{"formula": "VN", "sg": "P-6m2", "case": "vacancy-mediated silver diffusion, replacing vanadium, with a vanadium-site vacancy as its partner", "xc": "r2SCAN meta-GGA", "remark": "a structure wasn't relaxed in its final electronic state", "Bader charge of Ag (at the transition state) [e]": 0.52, "magnetic moment of Ag (at the transition state) [μB]": 0.02, "relaxation volume (at the transition state) [Å³]": 7.3, "shortest Ag-N distance (at the transition state) [Å]": 2.18, "shortest Ag-V distance (at the transition state) [Å]": 2.62}
{"formula": "aqueous conversion of [Cd(C6H5O2)(H2O)4]⁺ (distorted octahedral, singlet, ligand bound by 1 phenolic O and 1 phenolic OH, protonated at coordinated phenolic O) to [Cd(C6H5O2)(H2O)3]⁺ (trigonal bipyramidal, singlet, ligand bound by 1 phenolic O and 1 phenolic OH, protonated at coordinated phenolic O)", "case": "balanced by liquid water; ligand, in any protonation state: catecholate", "xc": "LC-ωPBE-D3(BJ)/SMD//B3LYP-D4 with no outer waters", "remark": "not checked against measurements", "standard Gibbs energy change at 25 °C [kJ/mol]": 4.7}
{"formula": "MoSi2", "sg": "I4/mmm", "case": "hafnium impurity atoms dissolved, chemical potentials bounded by the elemental phases or spontaneous vacancy formation, competing compounds not considered", "xc": "r2SCAN meta-GGA", "remark": "this method missed its lab check; may not be converged with the cell's size; this route is in doubt", "equilibrium activation energy of diffusion by Mo vacancies, from its most stable site (Mo-rich) [eV]": 10.34, "equilibrium activation energy of diffusion by Mo vacancies, from its most stable site (Si-rich) [eV]": 8.66}
{"formula": "zinc-blende CdTe", "sg": "F-43m", "case": "vacant tellurium site adjacent to an interstitial hydrogen atom (Va_Te–H_i), charge -1, C2v symmetry, local vibrational mode: the 2nd highest of 3, a bend or wag of H across its bonds to Cd and Cd", "xc": "HSE06 at r2SCAN's lattice", "remark": "the cell may be too small", "harmonic wavenumber (64-site cell, one k-point) [cm-1]": 559}